Simulation summary

r²SCAN+U predicts that VSiO(PO<sub>4</sub>)<sub>2</sub> [P4/ncc, No. 130] has a shear modulus of elasticity of 48 GPa and an elastic modulus of 99 GPa.
r²SCAN+rVV10 gives K<sub>11</sub>In(PO<sub>4</sub>)<sub>4</sub> [P1, No. 1] a shear modulus of elasticity of 19 GPa and an elastic modulus of 48 GPa.
r²SCAN+rVV10 predicts that AgIn2MoS2 [P-6m2] has a shear modulus of elasticity of 14 GPa and an elastic modulus of 38 GPa.
r²SCAN+U predicts that MgVO<sub>2</sub> [I4<sub>1</sub>/amd, No. 141] has a shear modulus of elasticity of 118 GPa and an elastic modulus of 290 GPa.